First-principles data

At the r²SCAN level, a free-standing (110) nanofilm (thickness 1.78 nm) of Mo (No. 229) (8 atomic layers, with 7.1 N atoms/nm² adsorbed in an ordered layer on the top face, 300 K, current along [1-1-1]) (remark: not checked against measurements) shows a ballistic conductance per unit width at E − EF = -0.2 eV of 22.2 G₀/nm, a ballistic conductance per unit width at E − EF = -0.1 eV of 22.6 G₀/nm, a ballistic conductance per unit width at E − EF = +0.1 eV of 22.0 G₀/nm and a ballistic conductance per unit width at E − EF = +0.2 eV of 23.1 G₀/nm.
According to r²SCAN, a free-standing (110) nanofilm (thickness 0.61 nm) of NiAl (No. 221) (3 atomic layers, with 8.6 O atoms/nm² adsorbed in an ordered layer on the top face, 300 K, current along [1-10]) (remark: not checked against measurements) has a ballistic conductance normalised to width of 3.06 G₀/nm, an area-normalized ballistic conductance of 0.390 ×10¹⁵ S/m², a ballistic conductance per area normalized to the bulk value of 0.379, a bulk-normalized conductivity (CRTA, same τ as bulk) of 0.213 and a G_bal/G_bal,clean along the same crystal direction of 0.458.
At the RPBE on rescaled r2SCAN geometries level, a free-standing (111) nanofilm (thickness 0.66 nm) of Rh (No. 225) (3 atomic layers, with 8 N atoms/nm² adsorbed in an ordered layer on the top face, 300 K, current along [10-1]) (remark: not checked against measurements; functionals differ widely on its moments) shows a ballistic conductance normalised to width of 11.5 G₀/nm, an area-normalized ballistic conductance of 1.34 ×10¹⁵ S/m², a ballistic conductance per area normalized to the bulk value of 0.591, a bulk-normalized conductivity (CRTA, same τ as bulk) of 0.321 and a G_bal/G_bal,clean along the same crystal direction of 0.658.
At the PBEsol + non-self-consistent spin-orbit coupling on rescaled r2SCAN geometries level, a free-standing (110) nanofilm (thickness 0.95 nm) of Ir (No. 225) (7 atomic layers, 300 K, current along [1-10]) (remark: not checked against measurements) shows a ballistic conductance per unit width at E − EF = -0.2 eV of 17.0 G₀/nm, a ballistic conductance per unit width at E − EF = -0.1 eV of 17.6 G₀/nm, a ballistic conductance per unit width at E − EF = +0.1 eV of 15.9 G₀/nm and a ballistic conductance per unit width at E − EF = +0.2 eV of 15.4 G₀/nm.